Computed values

Compound; Symmetry; System; Theory; Remark; Result
a free-standing (112) film of 8 cation layers cut from tetragonal (P42/nmc) HfO2; -; indexed on a 3.6 × 3.6 × 5.2 Å cell, 1×2 cell, bare; r²SCAN+rVV10; "not checked against measurements; it may have no barrier to the lower form; only metastable"; "effective coordination number (ECN) in cation layer 1 from the surface, top and bottom averaged 5.2; effective coordination number (ECN) in cation layer 2 from the surface, top and bottom averaged 6.0; effective coordination number (ECN) in cation layer 3 from the surface, top and bottom averaged 7.0; effective coordination number (ECN) in cation layer 4 from the surface, top and bottom averaged 6.5"
P-doped silica glass (PSG, atomic P/Si = 1/8, Si₃₂P₄O₇₄ supercell); -; one Xe atom, at one cell's bottleneck, in a ring of 9 Si, 1 P and 10 O atoms, centred 2.21 Å from the nearest atom of the undisturbed glass, closest contact Xe to O 2.89 Å, at the transition state; r²SCAN+rVV10; the glass is a bond-switching model; "highest harmonic frequency of the guest (host atoms fixed) 160 cm⁻¹; guest harm. vib. freq. (2nd highest, glass fixed) 100 cm⁻¹"
otherwise H-covered diamond(111); -; "reaction CH3* → CH2* + H* (decomposition of an adsorbed fragment; the group's H moves to a surface C atom that is two bonds from its site) at two neighbouring top atoms (C-CH3 and bare C), 0.88 nm² cell"; HSE06-D3(BJ)//r²SCAN+rVV10 with a CCSD(T) cluster correction; not checked against measurements; reaction energy -0.04 eV
amorphous GaZnO_x (Ga/Zn = 5/1); -; "Ga atom (bonded to 4 O; 2.48 Å from the defect) at interstitial H (charge +1; as a hydroxyl; nearest metals Ga at 2.5 Å, Zn at 2.6 Å, Ga at 2.8 Å, Ga at 3.4 Å and Zn at 3.5 Å)"; r²SCAN; "such values missed their lab check; a learned potential made the glass; includes a lasting rearrangement of the glass"; "C_Q(⁷¹Ga) -16.6 MHz; electric field gradient asymmetry parameter 0.82"
the gas-phase dissociative electron attachment e⁻ + SiCl4(NHMe2) → SiCl4⁻ + HNMe2; -; -; r²SCAN-D4//ωB97X-D3(BJ); not checked against measurements; minimum energy thermochemically required for the reaction at 0 K -0.69 eV
aqueous-phase oxidation of SiH(SiH₃)F-SiH₃ (a model cluster for silicon) by HO₂⁻ at the Si-Si bond; -; 3 further explicit waters, etchant at 1 mol/L, multistep oxidation; r²SCAN-D4/SMD//B3LYP-D4; "this method missed its lab check; no saddle was found, so a constrained structure stands in for it"; activation free energy from the separated reactants to the first transition state (Si–O bond formation) at 25 °C 19.7 kJ/mol
gaseous CH2OMe; -; name: methoxymethyl radical; r²SCAN-D4//ωB97X-D3(BJ); not checked against measurements; "vertical ionisation energy (VIE) 7.79 eV; adiabatic electron affinity EA_ad (anion undergoes rearrangement) 1.72 eV; vertical detachment energy (VDE) of the structurally rearranged anion 1.65 eV"
gas-phase dissociation In(NMe2)3⁺ → In(NMe2)2 + NMe2⁺; -; -; ωB97M-V//ωB97X-D3(BJ); "not checked against measurements; a ground state's spin is unsure; the ion is taken intact, though it has a lower isomer"; D(0 K) 4.14 eV
hexagonal Pd₂Si (palladium silicide); P6̄2m; freestanding 0.56-nm-thick (101̄0)-oriented thin film, 7 atomic layers, both faces Pd-terminated and cut 0.34 Å above the next Si layer; RPBE on rescaled r²SCAN geometries; not checked against measurements; "excess energy with respect to bulk at 0 K 0.386 eV/atom; effective surface energy γ_eff at 0 K (excess energy per nominal area) 1.19 J/m2"
amorphous Si₃N₄ with 4.3 NH₂ and 4.3 NH per 100 Å² of surface; -; "H2 adsorbed on a full inhibitor layer of acetylacetone (enol) (bound by Hacac + NH2* → C5H7O2* + NH3; 3.4 per nm²), 1.16 nm² cell"; transition-state theory on ωB97M-V//r²SCAN+rVV10; "r2SCAN+rVV10 missed its lab check on layers' densities and losses; one patch of a glass that a learned potential made; the slab has a lower form"; "log10 of the rate constant for non-dissociative desorption in s⁻¹ at 150 °C 12.8; log10 of the rate constant for non-dissociative desorption in s⁻¹ at 250 °C 12.8; log10 of the rate constant for non-dissociative desorption in s⁻¹ at 350 °C 12.8; log10 of the rate constant for non-dissociative desorption in s⁻¹ at 450 °C 12.8"
oxidation of the Ge–Ge bond in the germanium cluster model GeF₃–GeH₃ by peracetic acid in aqueous solution; -; 3 further explicit waters, etchant at 1 mol/L, an alternative to the lowest path found, multistep oxidation; ωB97M-V/C-PCM//B3LYP-D4; "this method missed its lab check; ωB97M-V's barriers for Ge and SiGe are far above those from measured etch rates"; Gibbs free energy barrier at 25 °C (largest rise from the reactants or any preceding minimum) 81.6 kJ/mol
wurtzite BeO; -; Co interstitial; r²SCAN with HSE06 band edges; "a lower state may be missing; the guest may have taken a host atom's site"; "ZPL (e⁻ capture at q = +2) 6.15 eV; relaxation energy for electron capture in charge state +2 1.61 eV; 300 K emission peak width (FWHM) for capture of a CBM electron by the +2 charge state 0.90 eV"